Simulation summary

| crystal | symmetry | system | method | remark | result |
|---|---|---|---|---|---|
| Ta3In | Pm-3n, #223 | neutral Ta antisite on the In site (TaIn), Ta-rich case, periodic cell with 32 atoms | DFT-r2SCAN | - | formation energy E_f -0.90 eV |
| Cs3Cl2Br | P-3m1, #164 | substitutional S on the Br site (SBr), on 1 of 4 sublattice sites | DFT-HSE06 | - | calculated largest Eg near the Fermi energy 2.949 eV; calculated E_gap (HOMO-LUMO) 1.553 eV; net spin magnetic moment per cell 1 Bohr magnetons; maximum local spin moment 0.513 Bohr magnetons |
| Ti2AlSn | P4/mmm, #123 | neutral Al vacancy defect (VAl), pure-element reservoirs, 32-atom supercell | PET-OMAD-S (machine-learned potential) | - | formation energy E_f 1.72 eV |
| 2H-tantalum diselenide | P6_3/mmc, #194 | substitutional Au on the Ta site (AuTa), on 1 of 8 sublattice sites | HSE06+D3(BJ) | - | substitution energy E_sub 3.19 eV |
| Cd5HgS3Se3 | Cm, #8 | substitutional Zn on the Cd site (ZnCd) (site 1 of 5), on 1 of 15 sublattice sites | DFT-HSE06 | - | calculated largest Eg near the Fermi energy 1.475 eV; calculated E_gap (HOMO-LUMO) 1.475 eV |
| Ca5Ge3 | I4/mcm | Si substituting for Ge (8-fold site), 1 in 12 | DFT-HSE06 | - | electronic density of states near the Fermi level (within about 0.4 eV) 0.397 states/eV per atom |
| TaHg3 | Pm-3m, #221 | substitutional Pb on the Hg site (PbHg), with 16.7% lead | DFT (LDA) | - | electronic density of states near the Fermi level (within about 0.4 eV) 0.556 states/eV per atom |
| La2Pd2Te | P4/mbm, #127 | (100) slab, film thickness 3.9 Å | DFT-PBEsol | - | electronic density of states near the Fermi level (within about 0.2 eV) 0.466 states/eV per atom |
| Cs6BiSbTe6 | R3m, #160 | - | DFT-r2SCAN | - | calculated bandgap 1.28 eV |
| cupric oxide | P4_2/mmc, #131 | substitutional Pb on the Cu site (PbCu), on 1 of 16 sublattice sites | DFT-r2SCAN | - | electronic density of states near the Fermi level (within about 0.4 eV) 0.509 states/eV per atom |
| Mn2FeCo | - | thin (11-20)-oriented layer, thickness ~7 Å, Cr replacing the outermost Mn atoms | DFT-PBEsol | doubtful | electronic density of states near the Fermi level (within about 0.2 eV) 1.387 states/eV per atom; spin polarisation in the vicinity of the Fermi level -4.92 %; maximum local spin moment 2.953 Bohr magnetons |
| Pt2GaSi | P21/m | (001) surface, 6.2 Å film | DFT-HSE06 | - | electronic density of states near the Fermi level (within about 0.2 eV) 0.283 states/eV per atom |